BaSrZrTiO6 (F-43m) / PBE0 / theoretical band gap 4.70 eV
TiRuNiGa (P4mm), (110) surface, 6.5 Å film / PW91 / work function 4.37 eV
Nb2AsP (Imm2), (010) surface, 6.9 Å film / DFT (PBE) / work function 4.61 eV
HfNb$_2$Zr$_2$N$_5$ (Cm, monoclinic) / DFT (PBE) / volume 11.5 Å³ per atom